According to LDA (VWN), cubic perovskite CsHgF3 [Pm-3m] (-3.6% biaxial strain in the (111) plane) has an average electron effective mass of 0.31 m0. At the r2SCAN+D3(BJ) level, CdSbCl [P2$_1$/m, #11] (remark: doubtful: it relaxed to a cell whose proportions differ from the given one's by over 8%) shows an average electron effective mass of 0.23 m0. According to GGA-PBEsol, MgTiTeO$_6$ [P312, #149] has an average electron effective mass of 0.59 m0. According to r²SCAN, Cu3VS3Se [R3m] has an average electron effective mass of 1.75 m0. At the WC level, CsAuCdSe$_2$ [Cmme, #67] shows an average electron effective mass of 0.28 m0. According to rMGGAC, NaLi$_3$Te$_2$ [P$\bar{4}$m2, #115] (remark: doubtful) has an average electron effective mass of 0.40 m0. According to r²SCAN, Li$_2$KInCl$_6$ [R$\bar{3}$, #148] has an average electron effective mass of 0.93 m0. At the GGA-PBEsol level, Mg2SnPbS2Se2 [Cm] (remark: doubtful) shows an average electron effective mass of 0.33 m0. According to r2SCAN+rVV10, TiZr2S6 [C2/m] (remark: doubtful) has an average electron effective mass of 0.77 m0. At the r²SCAN level, RbScSbH [P3m1] (remark: doubtful) shows an average electron effective mass of 1.85 m0. At the TASK level, HfZrTiS6 (hafnium zirconium titanium sulfide) [Cm, no. 8] (remark: doubtful) shows an average electron effective mass of 0.86 m0. At the GGA-PBEsol level, Mg$_2$ZnCd$_2$S$_2$Te$_3$ [Cm, #8] shows an average electron effective mass of 0.13 m0. At the HSE level, Cd2Ga2O5 [R3m] shows an average electron effective mass of 0.22 m0. According to HSE, CuAgGa$_2$Br$_8$ [C2, #5] has an average electron effective mass of 0.45 m0. At the GLLB-SC level, CdPbSSe [P-6m2] (remark: doubtful) shows an average electron effective mass of 0.15 m0. According to r²SCAN, Ag$_2$PAsO$_6$ [P$\bar{1}$, #2] has an average electron effective mass of 0.41 m0.